Crystal & System & Method & Remark & Result \\
\hline
La-doped polar orthorhombic HfO$_2$ (Pca2₁) with La on 6.25% of cation sites and charge-compensating vacancies on 1.56% of O sites & (111) film at -1% biaxial strain, one quasi-random Hf30La2O63 cell, uniform polarization reversal with the polar and spacer layers swapping roles & DFT-PBEsol & not checked against measurements & barrier height for polarization switching 62.7 meV per formula unit; end-point energy difference of the switching path (final minus initial) at fixed dopant arrangement 29.8 meV per formula unit; half of the polarisation reversal 2P_s along the c-axis 50.6 μC/cm2 \\
GaN (wurtzite), Zn content 8.33% and Si content 8.33% of cation sites & (0001) film at +2% biaxial strain, one quasi-random Ga40Zn4Si4N48 cell, lowest unconstrained path found for polarization reversal in 48 formula units & DFT-PBEsol & not checked against measurements & barrier height for polarization switching 93.4 meV per formula unit \\
wurtzite GaN with Mg on 8.33% of the cation sites and Zr on 8.33% of the cation sites & (0001) film at +2% biaxial strain, one quasi-random Ga40Mg4Zr4N48 cell, uniform polarization reversal through the layered hexagonal structure & DFT-PBEsol & not checked against measurements & barrier height for polarization switching 321.6 meV per formula unit; end-point energy difference of the switching path (final minus initial) at fixed dopant arrangement 1.6 meV per formula unit; half of the polarisation reversal 2P_s along the c-axis 117.1 μC/cm2 \\
polar orthorhombic (Pca21) ZrO2 with La on 6.25% of the cation sites and H on 3.12% of the anion sites & stress-free, one quasi-random Zr30La2O62H2 cell, lowest unconstrained path found for polarization reversal in 32 formula units & HSE06 on r²SCAN+rVV10 geometries & not checked against measurements & barrier height for polarization switching 47.1 meV per formula unit \\
wurtzite GaN containing 33.3 at.% lutetium relative to total cations & (0001) film at +3% biaxial strain, one quasi-random Ga32Lu16N48 cell, uniform polarization reversal through the layered hexagonal structure & r²SCAN+rVV10 & not checked against measurements & barrier height for polarization switching 210.5 meV per formula unit; end-point energy difference of the switching path (final minus initial) at fixed dopant arrangement 1.1 meV per formula unit; half of the polarisation reversal 2P_s along the c-axis 94.9 μC/cm2 \\
GaN (wurtzite), Be content 12.5% and Sn content 12.5% of cation sites & stress-free, one quasi-random Ga36Be6Sn6N48 cell, uniform polarization reversal through the layered hexagonal structure & HSE06 on r²SCAN+rVV10 geometries & not checked against measurements & barrier height for polarization switching 409.9 meV per formula unit \\
AlN (wurtzite), Mg content 16.7% and Si content 16.7% of cation sites & (0001) film at +3% biaxial strain, one quasi-random Al32Mg8Si8N48 cell, lowest unconstrained path found for polarization reversal in 48 formula units & HSE06 on r²SCAN+rVV10 geometries & not checked against measurements & barrier height for polarization switching 72.8 meV per formula unit \\
polar orthorhombic (Pca21) HfO$_2$ with Y on 12.5% of the cation sites and W on 6.25% of the cation sites & stress-free, one quasi-random Hf26Y4W2O64 cell, uniform polarization reversal with oxygen crossing the cation planes, through Pbcm & DFT-r2SCAN & not checked against measurements & barrier height for polarization switching 189.6 meV per formula unit; end-point energy difference of the switching path (final minus initial) at fixed dopant arrangement 1.8 meV per formula unit; half of the polarisation reversal 2P_s along the c-axis 72.9 μC/cm2 \\
polar orthorhombic (Pca21) HfO2 with Sc on 12.5% of the cation sites and W on 6.25% of the cation sites & stress-free, one quasi-random Hf26Sc4W2O64 cell, uniform polarization reversal with oxygen crossing the cation planes, through Pbcm & HSE06 on r²SCAN+rVV10 geometries & not checked against measurements & barrier height for polarization switching 202.5 meV per formula unit \\
wurtzite BeO containing 16.7 at.% zinc relative to total cations & stress-free, one quasi-random Be40Zn8O48 cell, uniform polarization reversal through the layered hexagonal structure & HSE06 on r²SCAN+rVV10 geometries & not checked against measurements & barrier height for polarization switching 235.0 meV per formula unit \\
polar orthorhombic (Pca21) Hf0.5Zr0.5O2 & (101) film at 0% biaxial strain, one quasi-random Hf16Zr16O64 cell, uniform polarization reversal with oxygen crossing the cation planes, through Pbcm & r²SCAN+rVV10 & not checked against measurements & barrier height for polarization switching 153.9 meV per formula unit; half of the polarisation reversal 2P_s along the c-axis 67.3 μC/cm2; out-of-plane spontaneous polarization 48.4 μC/cm2 \\
polar orthorhombic (Pca21) ZrO$_2$ with Y on 6.25% of the cation sites and W on 3.12% of the cation sites & stress-free, one quasi-random Zr29Y2WO64 cell, lowest unconstrained path found for polarization reversal in 32 formula units & HSE06 on r²SCAN+rVV10 geometries & not checked against measurements & barrier height for polarization switching 18.3 meV per formula unit \\
polar orthorhombic (Pca21) Hf0.5Zr0.5O2 with Mg on 6.25% of the cation sites and W on 6.25% of the cation sites & stress-free, one quasi-random Hf14Zr14Mg2W2O64 cell, uniform polarization reversal with the polar and spacer layers swapping roles & HSE06 on r²SCAN+rVV10 geometries & not checked against measurements; may be too low, as this method's own top may lie elsewhere; another path to the same state is lower & barrier height for polarization switching 28.4 meV per formula unit \\
polar orthorhombic (Pca21) Hf0.5Zr0.5O2 with S on 6.25% of the anion sites & stress-free, one quasi-random Hf16Zr16O60S4 cell, lowest unconstrained path found for polarization reversal in 32 formula units & r²SCAN+rVV10 & not checked against measurements; the path passes a structure below both polar states & barrier height for polarization switching 19.5 meV per formula unit \\
Ti-alloyed polar Pca2₁ HfO$_2$ with Ti on 12.5% of cation sites & (001) film at -2% biaxial strain, one quasi-random Hf28Ti4O64 cell, uniform polarization reversal with the polar and spacer layers swapping roles & DFT (LDA) & not checked against measurements & barrier height for polarization switching 85.9 meV per formula unit; end-point energy difference of the switching path (final minus initial) at fixed dopant arrangement 0.5 meV per formula unit; half of the polarisation reversal 2P_s along the c-axis 65.1 μC/cm2 \\
yttrium-doped wurtzite AlN (25% of cation sites) with dopants filling consecutive basal planes in turn & stress-free, Al36Y12N48 cell, uniform polarization reversal through the layered hexagonal structure & DFT (LDA) & not checked against measurements & barrier height for polarization switching 270.7 meV per formula unit; end-point energy difference of the switching path (final minus initial) at fixed dopant arrangement 0.1 meV per formula unit \\